Computed values

Sb3Se4 [R-3m] was studied in rVV10, where its volume per atom equals 28 Å^3/atom.

A film with its surfaces parallel to the (100) planes of Ta4Cr (about 7 Å thick ({210} on the underlying cubic axes)) was studied in WC, where its workfunction equals 4.0 eV.

A neutral hafnium antisite on the platinum site (Hf_Pt) in HfPtGe [#62] (24-atom cell, from the pure elements) was studied in GGA-PBEsol, where its energy of formation equals 1.8 eV.

Within PET-OMAD-S (machine-learned potential), a (11-20)-oriented surface of NaCd4As3 [#166] (8.9 Å film) is found to have a surface formation energy of 0.5 J/m^2.

A (11-20)-oriented surface of BaAgZn2 [#160] (4.5 Å film) was studied in HSE06, where its electronic density of states near the Fermi level (within about 0.2 eV) equals 0.736 states/eV per atom.

Within HSE12s, silver replacing copper (Ag_Cu) (7-fold site) in SrCuBi [#160] (1 in 8) is found to have an electronic density of states near the Fermi level (within about 0.4 eV) of 0.090 states/eV per atom.

Vanadium replacing molybdenum in MoNi5 [#189] (1 in 6) was studied in r²SCAN, where its electronic density of states near the Fermi level (within about 0.4 eV) equals 1.096 states/eV per atom.

A (010)-oriented surface of Cd3ZnS3Te [#8] (8.3 Å film) was studied in LDA, where its ionization energy equals 6.0 eV.

Within r²SCAN, O substituting for S (site 2 of 3) in Cr5S8 [C2/m] (1 in 16) (remark: not the ground state) is found to have a unit-cell parameter a of 11.21 Å, a lattice constant b of 6.828 Å, a cell length c of 8.013 Å, an average bond length at the dopant site (3 nearest neighbors) of 1.934 Å and a relative change in volume per atom of -1.508 %.

Within r²SCAN, MgY2Zn4 [#12] is found to have a unit-cell parameter a of 10.20 Å, a lattice constant b of 4.469 Å, a cell length c of 6.403 Å, a mass density of 5.524 g/cm^3, a mean distance to the closest neighbouring atom of 2.690 Å and a conventional-cell β of 107.2 degrees.

Within HSEsol, a sheet of NbWS2Te2 [Cm] (1 layer) is found to have a calculated band-gap energy of 0.0 eV.

A (001)-oriented surface of scheelite-type CaMoO4 [#88] (11.3 Å film) was studied in GGA-PBEsol, where its ionization energy equals 7.4 eV.

Within r2SCAN+SOC, a (110)-oriented surface of RuPdGa2 [#225] (6.4 Å film) is found to have a workfunction of 4.8 eV.

Within LDA, NbW5Mo2 [C2/m] is found to have an electronic density of states near the Fermi level (within about 0.4 eV) of 0.492 states/eV per atom.

N substituting for O (site 2 of 3) in Pb3Hf2SnO9 [P3m1] (1 in 18) was studied in HSE06 (remark: doubtful: it includes the strain energy of another functional's geometry), where its substitution energy equals 5.4 eV.

A neutral vacant germanium site (Va_Ge) (site 1 of 3) in ordered Sn0.5Ge1.5C [#156] (24-atom cell) was studied in HSE06, where its electronic density of states near the Fermi level (within about 0.4 eV) equals 0.182 states/eV per atom.

A 2D sheet of Sb6S4Te5 [#8] (1 layer) was studied in LDA, where its average electron effective mass equals 0.13 m_e.

TaW3Al12 [Immm] was studied in r²SCAN, where its average distance from W to its 12 nearest neighbors equals 2.771 Å.

A (11-20)-oriented surface of ScCuOS [#166] (9.0 Å film) was studied in LDA (remark: doubtful: it includes the strain energy of another functional's geometry), where its surface formation energy equals 1.1 J/m^2.

Within HSE06, Ge substituting for Si in LiAlSi [F-43m] (1 in 16) (remark: doubtful: it includes the strain energy of another functional's geometry) is found to have a substitution energy of -0.3 eV.

Within HSE06, tantalum replacing hafnium (Ta_Hf) in HfNbZn2 [#123] (1 in 8) is found to have an electronic density of states near the Fermi level (within about 0.4 eV) of 0.418 states/eV per atom.

A (010)-oriented surface of MnFeS3 [#11] (8.1 Å film) was studied in GGA-PBEsol (remark: doubtful), where its workfunction equals 5.4 eV.

Li2AgPSe4 [I-42m] was studied in GGA-PBEsol, where its bulk modulus B0 equals 36 GPa.

Within mBEEF, a neutral vacant sodium site (Va_Na) in KNaAl2Si2 [#99] (48-atom cell) (remark: doubtful) is found to have a total spin magnetic moment of the cell of 0.480 μB and a maximum site-projected spin moment of 0.024 μB.

A neutral Ba vacancy in Ba2Pt6GaGe [R-3m] (30-atom cell) was studied in HISS, where its electronic density of states near the Fermi level (within about 0.4 eV) equals 0.267 states/eV per atom.

Ti2Ge [#139] was studied in TM, where its calculated band-gap energy equals 0.0 eV.

LaO2 [#12] was studied in HSE06, where its calculated band-gap energy equals 5.2 eV.

Ga substituting for As (9-fold site) in HfMoAs [P31m] (1 in 9) was studied in HSE06 (remark: doubtful: it includes the strain energy of another functional's geometry), where its substitution energy equals 1.6 eV.

CdMg5O6 [#8] was studied in GGA-PBEsol (remark: doubtful), where its hole conductivity effective mass (directional harmonic mean) equals 2.414 m_e.

Within GGA-PBEsol, a film with its surfaces parallel to the (110) planes of CoPt5 (about 8 Å thick ({100} on the underlying cubic axes), with Ir for the outermost Co) is found to have a mean distance to the closest neighbouring atom of 2.651 Å, a thickness between the outermost atoms of 5.794 Å and a dNN between a substituted site and the rest of the film of 2.585 Å.

Within AM05, a neutral Ca interstitial in CaRuO4 [I41] (24-atom cell, from the pure elements) (remark: doubtful: it includes the strain energy of another functional's geometry) is found to have an energy of formation of -3.3 eV.

Within WC, Be2Zn5Hg3Te10 [#6] is found to have an average electron effective mass of 0.06 m_e.